{"formula": "amorphous In-Zn oxide (In:Zn = 5:1)", "case": "O atom (bonded to 3 In at 2.07 to 2.12 Å), defect-free, quenched sample 7", "xc": "r²SCAN with semicore states", "remark": "such values missed their lab check; a learned potential made the glass", "quadrupole coupling C_Q of ¹⁷O [MHz]": 5.80}
{"formula": "amorphous InGaZnO_x (In/Ga/Zn molar ratio 1/4/1)", "case": "O atom (bonded to 2 In and 1 Ga; to 2 In and 2 Ga without the defect; 2.90 Å from the defect) at an O vacancy (charge +2; the missing O was bonded to 1 In, 2 Ga and 1 Zn; nearest metals In at 2.4 Å, Ga at 2.5 Å, Zn at 2.7 Å, Ga at 2.8 Å and Zn at 3.2 Å)", "xc": "HSE06 on r²SCAN geometries", "remark": "such values missed their lab check; a learned potential made the glass; includes a lasting rearrangement of the glass", "quadrupole coupling C_Q of ¹⁷O [MHz]": 5.06}
{"formula": "amorphous ternary oxide containing indium and gallium in a mole ratio of 1 to 5", "case": "O atom (bonded to 1 In and 2 Ga; 2.56 Å from the defect) at interstitial H (charge -1; as H on metal; nearest metals Ga at 1.7 Å, In at 1.8 Å, Ga at 2.3 Å, In at 2.8 Å and Ga at 3.6 Å)", "xc": "LAK on r²SCAN geometries", "remark": "such values missed their lab check; a learned potential made the glass; usually not the lowest form at this charge", "quadrupole coupling C_Q of ¹⁷O [MHz]": 5.61}
{"formula": "amorphous ternary oxide containing indium and gallium in a mole ratio of 1 to 2", "case": "O atom (bonded to 2 In and 2 Ga; 3.52 Å from the defect) at an O vacancy with one H 2.7 Å away (charge -1; as H on metal; the missing O was bonded to 1 In and 2 Ga; the metals nearest to the vacant site are Ga at 0.8 Å, In at 2.3 Å, Ga at 2.8 Å, Ga at 3.2 Å and Ga at 3.5 Å)", "xc": "LAK on r²SCAN geometries", "remark": "such values missed their lab check; a learned potential made the glass; metals trap two of the electrons, and in HSE06 such forms are almost never as stable as charge +1", "quadrupole coupling C_Q of ¹⁷O [MHz]": 3.12}
{"formula": "amorphous InGaZnO_x (In/Ga/Zn molar ratio 2/3/1)", "case": "O atom (bonded to 1 In and 2 Ga; 3.65 Å from the defect) at an O vacancy holding two H (charge +2; as one H on metal and a hydroxyl; the missing O was bonded to 1 In and 2 Ga; nearest metals Ga at 1.8 Å, In at 2.2 Å, Ga at 2.5 Å, Ga at 3.4 Å and Ga at 3.8 Å)", "xc": "LAK on r²SCAN geometries", "remark": "such values missed their lab check; a learned potential made the glass", "quadrupole coupling C_Q of ¹⁷O [MHz]": 3.62}
{"formula": "amorphous InGaZnO4", "case": "O atom (bonded to 1 In, 2 Ga and 1 Zn; to 1 In and 2 Ga without the defect; 3.10 Å from the defect) at an O vacancy with one H 2.3 Å away (charge -1; as H on metal; the missing O was bonded to 1 In and 2 Ga; the metals nearest to the vacant site are Ga at 1.5 Å, Zn at 1.6 Å, Zn at 2.3 Å, Ga at 2.5 Å and Ga at 3.0 Å)", "xc": "LAK on r²SCAN geometries", "remark": "such values missed their lab check; a learned potential made the glass; metals trap two of the electrons, and in HSE06 such forms are almost never as stable as charge +1", "quadrupole coupling C_Q of ¹⁷O [MHz]": 3.19}
{"formula": "amorphous ternary oxide containing indium and gallium in a mole ratio of 1 to 1", "case": "O atom (neighbours In at 2.04 Å (which has 5 O), In at 2.07 Å (5 O), In at 2.10 Å (5 O); 2.58 Å from the defect) at an O vacancy (charge +2; the missing O was bonded to 3 In and 1 Ga; nearest metals In at 2.4 Å, In at 2.5 Å, Ga at 2.7 Å, In at 2.7 Å and Ga at 3.2 Å)", "xc": "LAK on r²SCAN geometries", "remark": "such values missed their lab check; a learned potential made the glass; the structure isn't a minimum in HSE06", "quadrupole coupling C_Q of ¹⁷O [MHz]": 5.33, "field-gradient asymmetry η": 0.19}
{"formula": "amorphous ternary oxide containing indium and gallium in a mole ratio of 2 to 1", "case": "O atom (bonded to 3 In and 1 Ga; 3.48 Å from the defect) at interstitial H (charge -1; as H on metal; nearest metals In at 1.8 Å, In at 2.0 Å, Ga at 2.7 Å, In at 3.5 Å and In at 3.6 Å)", "xc": "r²SCAN", "remark": "such values missed their lab check; a learned potential made the glass; usually not the lowest form at this charge; includes a lasting rearrangement of the glass", "quadrupole coupling C_Q of ¹⁷O [MHz]": 3.03, "field-gradient asymmetry η": 0.67}
{"formula": "amorphous ternary oxide containing gallium and zinc in a mole ratio of 2 to 1", "case": "O atom (bonded to 2 Ga and 1 Zn at 1.82 to 1.90 Å), pristine structure from quench run 8", "xc": "r²SCAN with semicore states", "remark": "such values missed their lab check; a learned potential made the glass", "quadrupole coupling C_Q of ¹⁷O [MHz]": 5.53}
{"formula": "amorphous Ga-Zn oxide (Ga:Zn = 1:1)", "case": "O atom (bonded to 2 Ga and 1 Zn; 3.46 Å from the defect) at interstitial H (charge -1; as a hydroxyl; nearest metals Zn at 2.4 Å, Zn at 2.5 Å, Ga at 2.6 Å, Zn at 2.7 Å and Ga at 2.9 Å)", "xc": "LAK on r²SCAN geometries", "remark": "such values missed their lab check; a learned potential made the glass; metals trap two of the electrons", "quadrupole coupling C_Q of ¹⁷O [MHz]": 5.49}
{"formula": "amorphous Ga2O3 (a-Ga2O3)", "case": "O atom (bonded to 3 Ga; 3.57 Å from the defect) at an O vacancy with one H 2.5 Å away (charge -1; as H on metal; the missing O was bonded to 3 Ga; the metals nearest to the vacant site are Ga at 1.1 Å, Ga at 1.6 Å, Ga at 2.5 Å, Ga at 3.1 Å and Ga at 3.4 Å)", "xc": "r²SCAN", "remark": "such values missed their lab check; a learned potential made the glass; metals trap two of the electrons", "quadrupole coupling C_Q of ¹⁷O [MHz]": 6.10, "field-gradient asymmetry η": 0.19}
{"formula": "amorphous InGaZnO_x (In/Ga/Zn molar ratio 5/1/6)", "case": "O atom (bonded to 2 In and 2 Zn; 2.96 Å from the defect) at an O vacancy (charge 0; the missing O was bonded to 1 In and 2 Zn; nearest metals In at 1.3 Å, Zn at 1.7 Å, Zn at 2.7 Å, Zn at 2.8 Å and Zn at 3.2 Å)", "xc": "HSE06 on r²SCAN geometries", "remark": "such values missed their lab check; a learned potential made the glass; includes a lasting rearrangement of the glass; the sign means little, as η is near 1", "quadrupole coupling C_Q of ¹⁷O [MHz]": 4.21}